First-principles data

Q: What does r2SCAN with a full core hole give for an O atom (neighbours Zn at 2.05 Å (which has 5 O), In at 2.14 Å (5 O), In at 2.17 Å (6 O), In at 2.17 Å (5 O); 3.39 Å from the defect) at an O vacancy (charge +2; the missing O was bonded to 3 In and 1 Zn; nearest metals Zn at 1.3 Å, In at 2.3 Å, In at 2.4 Å, In at 2.9 Å and Zn at 3.2 Å) in amorphous In-Zn-O with In:Zn = 5:1 (broadening of 1 eV, energy axis shifted so the ZnO peak matches experiment) (remark: not checked against measurements; a learned potential made the glass; includes a lasting rearrangement of the glass)?
A: The O K-edge absorption cross section at the 1st of 3 peaks is 0.79 Mb, the peak absorption cross section at the oxygen K edge (2nd peak out of 3) is 0.97 Mb and the O K-edge XAS peak height (absolute cross section, 3rd of 3 peaks) is 0.61 Mb.